Simulation summary

Formula; Case; Theory; Remark; Result
near-interfacial H_i defect in an a-HfO2/a-Al2O3 stack; 5.8 Å into the amorphous HfO2 from interface 1, bonded to 1 O at charge +1, bonded to 3 Hf at charge -1; TASK; "one site in one model; its depth differs with its charge; the same calculation in HSE06 missed its lab check"; (+1/-1) charge transition level above the VBM of amorphous HfO2 3.54 eV
oxygen vacancy near the a-HfO2/a-SiO2 interface (model 2); 0.3 Å into the amorphous HfO2 from interface 1; HISS; "one site in one model; a metastable level in HSE06; a lower structure may be missing; the same calculation in HSE06 missed its lab check"; (+2/+1) charge transition level above the VBM of amorphous HfO2 4.92 eV